{"compound": "Cd8S5Se3", "space_group": "Pm, monoclinic", "system": "uniaxial strain ε = -0.5% along [001]", "method": "DFT-LDA", "energy relative to the unstrained cell [meV/atom]": 0.115, "uniaxial stress, positive in tension [GPa]": -0.236}